Calculated properties

According to r²SCAN, Co1 Ga1 Ir2 (P4/mmm) has a ħω_p of 4.68 eV, an rms Fermi velocity ⟨v_F²⟩^(1/2) of 3.93 ×10⁵ m/s, a ρ$_{0}$ × λ of 13.5 ×10⁻¹⁶ Ω m², a minimum plasma energy ħω_p of 4.05 eV, a ħω_p (max) of 4.96 eV and a resistivity–mean free path product along the best axis of 11.4 ×10⁻¹⁶ Ω m².
According to r²SCAN, Al1 La4 Zn3 (R-3m) has an Im ε$_{inter}$ at ħω = 0.5 eV of 32, an Im ε$_{inter}$ at ħω = 0.75 eV of 23, an Im ε$_{inter}$ at ħω = 1 eV of 31, an Im ε$_{inter}$ at ħω = 1.25 eV of 38, an Im ε$_{inter}$ at ħω = 1.5 eV of 31 and an Im ε$_{inter}$ at ħω = 2 eV of 22.
According to r²SCAN, MgZn2-type ZrTc$_{2}$ has a B$_{0}$ of 228 GPa.
At the r²SCAN+rVV10 level, ordered Ga$_{0.25}$Al$_{0.75}$Sb (P-43m) shows a distance between the nearest gallium and antimony atoms of 2.65 Å and a distance between the nearest aluminum and antimony atoms of 2.66 Å.
At the r²SCAN level, As2 Bi2 Ga1 Ni7 (I4/mmm) shows a ρλ figure of merit along the worst transport axis of 39.2 ×10⁻¹⁶ Ω m².
At the r²SCAN level, Cu1 In4 Sc5 (P4/mmm) shows a formation energy per atom of -0.49 eV/atom.
At the r²SCAN level, Pd6 Zn1 Zr1 (P4/mmm) shows a volume-normalized absorption cross section of a small nanosphere in water (400–700 nm) of 10 μm²/μm³ and a volume-normalized absorption cross section of a small nanosphere in water (700–1350 nm) of 3.9 μm²/μm³.
At the r²SCAN+U level, MnGeF4 (Pmn21) shows a number of 3d electrons per manganese atom in filled states of 5.1, a DOS-weighted average of E − E$_{VBM}$ over occupied Mn 3d states of -2.06 eV, a number of 4s electrons per germanium atom in filled states of 1.7, a DOS-weighted average of E − E$_{VBM}$ over occupied Ge 4s states of -3.74 eV, a number of 4p electrons per germanium atom in filled states of 1.0 and a DOS-weighted average of E − E$_{VBM}$ over occupied Ge 4p states of -3.63 eV.
At the r²SCAN+rVV10 level, Br1 Cl2 Y1 (C2/m) shows an average net Bader charge per Y atom of 2.15 e, an average net Bader charge per Br atom of -0.69 e and an average net Bader charge per Cl atom of -0.73 e.
At the r²SCAN+rVV10 level, C$_{24}$H$_{26}$N$_{4}$O$_{14}$Zn (P-1) shows a hole mass m$_{h}$ at 4° off the b-axis of 40 m₀.
According to r²SCAN, Ru2TiAl (P4/mmm) has an Im ε$_{inter}$ at ħω = 0.5 eV of 31, an Im ε$_{inter}$ at ħω = 0.75 eV of 17, an Im ε$_{inter}$ at ħω = 1 eV of 12, an Im ε$_{inter}$ at ħω = 1.25 eV of 9.0, an Im ε$_{inter}$ at ħω = 1.5 eV of 6.8 and an Im ε$_{inter}$ at ħω = 2 eV of 16.
At the r²SCAN level, NbCoRhGa (F-43m) shows a net spin moment of 0.50 μB/atom.
According to r²SCAN+rVV10, Cl8 Rb3 Tl4 (C2/m) has a density of states effective mass for electrons of 6.0 m₀, a N$_{c}$ at room temperature of 3.7e+20 cm^-3, an E(next same-spin CB) − E(lowest CB) of 2.74 eV, an effective hole mass of 17 m₀, a density of states effective mass of holes of 7.7 m₀ and a N$_{V}$ (300 K) of 5.3e+20 cm^-3.
According to r²SCAN+U, Fe2 O9 Pd1 Sr3 (P-3m1) has an Im ε$_{inter}$ at ħω = 3 eV of 8.3 and an Im ε$_{inter}$ at ħω = 5 eV of 3.4.
At the r²SCAN level, Mo1 Pt1 Rh2 (Amm2) shows a lightness in the CIE L*a*b* color space of 85, an a* of 0.00, a CIELAB yellow-blue coordinate b* of -4 and a CIELAB chroma C* of 4.
At the GW (G0W0@r²SCAN) level, Bi6MoO12 (R-3) shows a calculated minimum direct band gap of 3.15 eV, a quasiparticle weight at the valence band maximum of 0.75, a renormalisation factor Z at the conduction-band minimum of 0.75, a calculated E$_{g}$^SOC of 2.67 eV and a calculated lowest direct energy gap with spin–orbit effects of 3.04 eV.